DFT results

At the r²SCAN+rVV10 with HSE06 band edges level, an InSe(0001) [P6_3/mmc]/BaTe(100) [Fm-3m] stack shows a valence band step from BaTe to InSe of -0.824 eV and a conduction band step from BaTe to InSe of -1.75 eV.